First-principles data

crystal	space group	method	result
LiTiReO6	P312	r2SCAN	crystallographic density Dx 5.55 g cm⁻³; formation energy ΔEcp relative to the most competing phases 168 meV per atom; cohesive energy of the solid 5.70 eV/atom
ErB3O6	R3, No. 146	PBE	crystallographic density Dx 6.00 g cm⁻³
La2Pd2Cd	P4/mbm, No. 127	r2SCAN	crystallographic density Dx 8.11 g cm⁻³; density of states at the Fermi level 0.606 per eV per atom
Ca2Be3SiAs2	P63/mmc	r2SCAN	crystallographic density Dx 3.26 g cm⁻³; formation energy ΔEcp relative to the most competing phases 48 meV per atom; cohesive energy of the solid 3.87 eV/atom